First-principles data

Task: estimate the transition-state theory on ωB97M(2)//PBE0-D3(BJ) result for the gas-phase reaction Hf(NEt2)4 + NH3 → Hf(NH2)(NEt2)3 + HNEt2 (remark: not checked against measurements; the barrier from the reactants' complex may be much higher).
Answer: log10 of the rate per molecule in s⁻¹ under 100 Pa of the co-reactant (200 °C) -0.7, log10 of the rate per molecule in s⁻¹ under 100 Pa of the co-reactant (300 °C) -0.2 and log10 of the rate per molecule in s⁻¹ under 100 Pa of the co-reactant (400 °C) 0.1

Q: What does r2SCAN+rVV10//rev-vdW-DF2 give for CCHCHC adsorbed on Co(0001) (remark: the same calculation in rev-vdW-DF2 missed its lab check; its magnetic state may differ from rev-vdW-DF2's)?
A: The formation energy (against CH4(g) and H2(g)) is 5.78 eV.

Q: What does CCSD(T)//ωB97X-D3(BJ) give for the gas-phase dissociative electron attachment e⁻ + AlMe2Et → AlMeEt⁻ + CH3 (remark: not checked against measurements)?
A: The thermochemical threshold energy at 0 K is 2.49 eV.

Q: What does ωB97M-V//ωB97X-D3(BJ) give for the gas-phase ion-pair formation e⁻ + ZnH(OiPr) → ZnH⁻ + OiPr⁺ (rearranged) + e⁻ (remark: not checked against measurements; unsure, as CCSD(T) disagrees)?
A: The thermochemical threshold energy at 0 K is 8.50 eV.

Task: estimate the r2SCAN+rVV10 result for a C atom (in C3H9Si; bonded to 3 H and Si; one of 3 alike) of the adsorbed product of the step O-H* + SiMe3(NMe2) → O-SiMe3* + HNMe2 on GaN(0001) with 75% OH and 25% H2O on the top-layer Ga sites (at a coverage of 0.95/nm²) (remark: the slab has an unscreened polarization field; the surface is metastable, as it has a lower form; the product may have lower forms).
Answer: shortest bond length C-H 1.09 Å, longest bond length C-H 1.10 Å, bond length C-Si 1.88 Å and height above the adsorbate-free surface's top heavy atom 2.5 Å

Q: What does rev-vdW-DF2 give for the reaction SiHCH3* → SiCH3* + H* on Si-terminated ZrSi2(021) (axes c < a < b) (remark: not checked against measurements)?
A: The reaction energy (each species adsorbed separately) is -0.42 eV.

Task: estimate the scalar-relativistic MP2 result for a single gas-phase pair of neutral Ag and Os atoms (lowest-lying state found, measured from the free-atom dissociation limit) (remark: not checked against measurements; lacks spin-orbit coupling, which matters here).
Answer: interaction energy (1.1 Å apart) 162.8 eV, interaction energy (1.2 Å apart) 103.5 eV, interaction energy (1.3 Å apart) 66.20 eV, interaction energy (1.4 Å apart) 42.35 eV, interaction energy (1.5 Å apart) 27.34 eV and interaction energy (1.6 Å apart) 17.76 eV

Q: What does ωB97M-V//r2SCAN+rVV10 give for the etch step *In + *OH + HI(g) → *In-I + H2O(g) (HI turning OH into H2O, with its I going to In) on amorphous InGaZnO4 with an OH coverage of 6.9 nm⁻² (1.16 nm² supercell) (remark: not checked against measurements; one patch of a glass that a learned potential made; the surface is metastable, as it has a lower form)?
A: The adsorption energy before reaction (negative if bound) is -0.44 eV, the reaction energy (from the separated reactants to the separated products) is -1.22 eV, the reaction energy (from the separated reactants to the separated products, at the best site found) is -1.39 eV and the reaction energy (from the separated reactants to the adsorbed products, before desorption) is -1.69 eV.

Task: estimate the r2SCAN ΔSCF on r2SCAN+rVV10 geometries result for a surface O atom (bonded to H and 2 Hf, and to Hf of the adsorbate; 0.3 Å above the adsorbate-free surface's top heavy atom) beside reacted Hf(NMe2)4 (turned into C8H25HfN4 (with H from the slab, on Hf and O)) on hydroxylated monoclinic HfO2(001), with 7.6 bridging OH per nm² (coverage 0.95 per nm²) (remark: its lab check passed, but had no case like this; other products may be lower).
Answer: core-level O 1s binding energy (from the vacuum level of the adsorbate-free surface, calibrated to one measured line) 536.86 eV, core-level O 1s binding-energy shift (relative to the substrate's own line) 1.55 eV, initial-state part of the O 1s shift (relative to the substrate's own line) 0.75 eV and final-state (screening) part of the O 1s shift (relative to the substrate's own line) 0.80 eV

Task: estimate the PW6B95-D3(BJ)//ωB97X-D3(BJ) result for the bimolecular gas-phase exchange ScBr3 + Al(CH3)2Cl → ScBr2Cl + Al(CH3)2Br (remark: not checked against measurements).
Answer: reaction enthalpy at 298 K 2.1 kJ/mol

Task: estimate the ωB97M-V/SMD//B3LYP-D4 result for the first intermediate in the aqueous cleavage of the Si-N bond of Si(NHSiH3)(OH)2-NHSiH3 (a cluster model of silicon nitride) by F⁻ (3 further explicit waters, etchant at 1 mol/L, associative path; at this point: adduct).
Answer: Si-N Wiberg bond order (bond to the leaving group) 0.74, intrinsic atomic orbital charge on the central Si 1.81 e, intrinsic atomic orbital charge on the leaving N -1.18 e and Si-F Wiberg bond order (new bond) 0.42

Q: What does ωB97M-V//r2SCAN+rVV10 give for bare 4H-SiC(11-20) with adsorbed H2S (molecular adsorbate, areal density 0.93 nm⁻²) (remark: the same calculation in r2SCAN+rVV10 missed its lab check; at best metastable, as a reacted form is lower in r2SCAN+rVV10)?
A: The adsorption energy (negative if bound) is -1.14 eV.

Q: What does HSE06 on r2SCAN geometries give for an extra Ni atom in amorphous Al2O3 (charge 0, mean over cells) (remark: not checked against measurements; a learned potential made the glass; an electronic state is unsure)?
A: The barrier to migrate 10 Å from its lowest site is 2.07 eV.

Q: What does CCSD(T)//PBE0-D3(BJ) give for the gas-phase reaction As(OiPr)3 + NH3 → As(NH2)(OiPr)2 + iPrOH (remark: not checked against measurements)?
A: The reaction enthalpy at 298 K is 33.1 kJ/mol.

Task: estimate the HSE06 on r2SCAN geometries result for an O atom (bonded to 1 In, 1 Ga and 1 Zn; 2.96 Å from the defect) at an O vacancy holding one H (charge +1; as H on metal; the missing O was bonded to 1 In, 1 Ga and 1 Zn; nearest metals Ga at 1.8 Å, In at 2.0 Å, Zn at 2.8 Å, In at 3.4 Å and Zn at 3.7 Å) in a-In–Ga–Zn–O with cation ratio In:Ga:Zn = 5:1:6 (remark: such values missed their lab check; a learned potential made the glass).
Answer: quadrupole coupling C_Q of ¹⁷O 4.12 MHz

Q: What does hybrid DFT (HSE06) give for a La-for-Si substitution in zircon (ZrSiO4) (remark: less sure for a partly filled d or f shell; the host's gap may be too narrow; not checked against measurements)?
A: The transition level above valence band (+1/-1) is 2.07 eV and the transition level below conduction band (+1/-1) is 4.38 eV.